DFT results

r2SCAN meta-GGA run on Ti₂Mg₃O₅ (R3̄m) finished: incompressibility = 201 GPa